Simulation summary

| compound | symmetry | method | result | lab value |
|---|---|---|---|---|
| silver bismuth iodide AgBiI4 | Imma | GGA-PBE | net spin moment 0.00 μB/atom | - |
| LiAsO3 | R-3 | r²SCAN | density 2.60 g/cm^3; decomposition energy ΔE_d (compound minus competing phases) 60 meV/atom; cohesive energy E_c 4.25 eV atom⁻¹ | LiAsO3 (C2/c): density = 3.66 g/cm³ (single crystal, pycnometry) |
| magnesium cobalt phosphide MgCo6P4 | I4/mmm | r²SCAN | shear modulus μ 113.5 GPa; Young's modulus 287 GPa | - |
| LuAcBe2Si2 | P63/mmc | r²SCAN | shear modulus μ 73.7 GPa; Young's modulus 172 GPa | - |